Computed values

Crystal; Space group; Case; Method; Result
Ta4AlW5; P4/mmm; +0.5% biaxial strain in the (001) plane; SevenNet-0 (machine-learned potential); atomic volume 17 Å³/atom
As4Ca3Cd2Cu2; P-3m1; biaxial ε_∥ = -1.5%, (11-20) plane; r2SCAN; "a-axis lattice constant 4.224 Å; cell length c 14.92 Å; mass per unit volume 5.498 g/cm3; mean nearest-neighbour distance 2.664 Å; shortest center-to-vertex distance in the Cd coordination polyhedron 2.638 Å; longest Cd bond length in the first coordination shell 3.103 Å"